{"formula": "an O vacancy near the interface of amorphous Al2O3 on monolayer WSe2", "case": "5.8 Å into the amorphous Al2O3 from interface 1, at a site bonded to 4 Al", "xc": "TASK", "remark": "one site in one model; shallow levels aren't counted; a lower structure may be missing", "stable charge across the gap of monolayer WSe2 [e]": 2}
{"formula": "O vacancy near the interface of amorphous HfO2 on monolayer WSe2", "case": "3-coordinated site (all Hf) in amorphous HfO2, 6.3 Å away from interface 1", "xc": "r²SCAN+rVV10", "remark": "one site in one model; shallow levels aren't counted; a nearby site is lower; a lower state of another sort isn't counted; includes a wider rearrangement of the stack; a lower structure may be missing", "stable charge across the gap of monolayer WSe2 [e]": 2}